{"compound": "short-circuited SrIrO3/KNbO3/SrIrO3 (001) capacitor with a tetragonal P4mm film and SrO-terminated electrodes", "system": "17 cation planes thick, ending in NbO2, cubic perovskite SrIrO3 strained to fit the film, abrupt single-domain model, at the interface that the polarization points away from", "method": "r²SCAN+rVV10", "remark": "not checked against measurements", "areal density of contacts between niobium in the film and strontium in the electrode [per nm²]": 25.4, "shortest Nb(film)–Sr(electrode) distance [Å]": 3.53, "avg. contact length, film Nb to electrode Sr [Å]": 3.53, "areal density of contacts between potassium in the film and strontium in the electrode [per nm²]": 6.3, "shortest K(film)–Sr(electrode) distance [Å]": 4.14, "avg. contact length, film K to electrode Sr [Å]": 4.14}